Computed values

VASP (PBEsol, Makov-Payne) gives the C impurity in Al$_{48}$N$_{48}$ strained by +1% a depth of the thermodynamic transition level ε(+/−) of 1.04 eV and an effective Hubbard U of the defect of 0.0596 eV.